First-principles data

According to B3LYP-D4/C-PCM with no outer waters, aqueous [In(CH3S)(H2O)5]²⁺ (distorted octahedral, singlet, ligand bound by 1 thiol S; ligand, in any protonation state: methanethiolate) has a bond length from In to the ligand's thiol S of 2.429 Å, a shortest In–O(water) distance of 2.249 Å and a longest In–water bond distance of 2.284 Å.